Simulation summary

Formula  Space group  Case  Method  Remark  Result
amorphous Ta2O5 with 4.7 OH per nm²  -  reaction O-H* + HfCp2Me2 → O-Hf(C5H5)2Me* + CH4 (HfCp2Me2 = bis(cyclopentadienyl)dimethylhafnium), 1.27 nm² cell, gas at 10 Pa  transition-state theory on r²SCAN+rVV10  this method missed its lab check on sticking probabilities; one patch of a glass that a learned potential made; the saddle covers only part of the step; the slab has a lower form  Arrhenius activation energy at 250 °C, relative to the adsorbed state 0.32 eV; log10(A / s⁻¹) for the reaction from the adsorbed state at 250 °C 12.5; log10 of the surface reaction rate constant relative to the adsorbed state, k in s⁻¹, T = 250 °C 9.4; base-10 logarithm of the reverse rate coefficient in s⁻¹ at 250 °C -9.6; log10 of the reactive sticking coefficient at 250 °C 0.0
dissociative electron attachment to gas-phase HCOOH yielding H⁻ and O2CH  -  parent molecule: formic acid  PBE0-D3(BJ)//ωB97X-D3(BJ)  not checked against measurements  thermodynamic energy threshold E_thr at 0 K 3.96 eV
TaAs  I41md  free-standing 1.12 nm thick (112) film, 10 atomic layers, unlike faces with the top one Ta-terminated, 300 K, current along [11-1]  PBEsol + non-self-consistent spin-orbit coupling on rescaled r²SCAN geometries  not checked against measurements; functionals differ widely on its moments  width-normalised Sharvin conductance GSh/W 2.76 G₀/nm; area-normalized ballistic conductance 0.191 ×10¹⁵ S/m²; ballistic conductance per area normalized to the bulk value 8.26; conductivity normalised by its bulk value at the same constant τ 4.26
amorphous-phase InGaZnO4  -  Ga atom (bonded to 5 O; 1.98 Å from the defect) at an O vacancy (charge +2; the missing O was bonded to 1 In, 1 Ga and 2 Zn; nearest metals Ga at 2.0 Å, Zn at 2.1 Å, Zn at 2.2 Å, In at 2.4 Å and Ga at 3.5 Å)  DFT (r2SCAN)  such values missed their lab check; a learned potential made the glass  quadrupole interaction constant C_Q of the ⁷¹Ga nucleus -11.3 MHz; electric field gradient asymmetry parameter 0.88
zinc-blende indium arsenide  -  beryllium-for-indium substitution  HSE06 + a hydrogenic model with r²SCAN's band mass  spin-orbit coupling matters here, and is left out; this method missed its lab check  trap level Et − Ev (−1/0) 0.02 eV; trap depth Ec − Et (−1/0) 0.40 eV
bare W(110) surface  -  Cl atom (in Cl3Mo; bonded to Mo, and to W of the surface) of the adsorbed product of the step MoCl4* → MoCl3* + Cl* (earlier: MoCl5 dissociates at its bond to Cl), coverage = 0.88/nm2  r²SCAN+rVV10  the product may have lower forms  r(Cl-Mo) 2.39 Å; r(Cl_ads–W_surf) 2.57 Å; perpendicular height above the outermost heavy atom of the adsorbate-free substrate 2.6 Å
an O vacancy in amorphous In-Ga-Zn oxide (In:Ga:Zn = 1:1:4)  -  156-atom sample no. 3  HSE06 + transition-state theory with r²SCAN prefactors  a learned potential made the glass; not checked against measurements; the highest saddle's energy is only estimated  log10 D (cm²/s) at 100 °C, q = +2 -20.6; log10 D (cm²/s) at 200 °C, q = +2 -16.6; log10 D (cm²/s) at 300 °C, q = +2 -14.0; log10 D (cm²/s) at 400 °C, q = +2 -12.1
α-quartz silica  P3221, no. 154  boron-for-silicon substitution neighboring a phosphorus-for-silicon substitution, charge +1, C1 symmetry, atom: the defect's B, with 4 O as neighbours  DFT (r2SCAN)  -  highest local vibrational mode (LVM) frequency with only this atom allowed to move 722 cm-1; Einstein wavenumber along the intermediate principal axis (all other atoms fixed) 701 cm-1; ν̃_E (softest axis, all other atoms fixed) 667 cm-1
B2 TiFe  -  structure optimized with r2SCAN  HSE06 + Boltzmann transport with a constant mean free path  the same calculation in r2SCAN missed its lab check  apparent carrier concentration from the magnitude of the mean Hall coefficient at 295 K 1.42 ×10²² cm⁻³; μH(295 K) per nm of mean free path 1.59 cm² V⁻¹ s⁻¹
initially unpassivated copper (100) surface with nitrogen adsorbed to an areal density of 11.8 atoms/nm²  -  reaction N(g) → N(surface), in-plane supercell area: 1.01 nm2  RPBE//r²SCAN+rVV10  r2SCAN+rVV10 missed its lab check; the slab may be too thin  coverage-averaged reaction energy, 0 → this coverage -3.64 eV
gaseous SiOCl2  -  name: dichlorooxosilicon  ωB97M-V//ωB97X-D3(BJ)  -  O 2p character of the orbital vacated on vertical ionization 82 %; Cl 3p character of the orbital vacated on vertical ionization 12 %; root-mean-square radius of the orbital emptied on vertical ionisation 1.4 Å
diamond cubic silicon  -  interstitial phosphorus, Δμi = 0 for all elements, relative to the elemental phases  hybrid DFT (HSE06)  a lower state may be missing; not checked against measurements  defect formation energy at mid-gap 3.45 eV; equilibrium charge state for a mid-gap Fermi level 1 e; defect formation energy of the +1 charge state for EF at the valence band edge 2.88 eV; defect formation energy of the 0 charge state for EF at the valence band edge 3.45 eV; defect formation energy of the -1 charge state for EF at the valence band edge 4.18 eV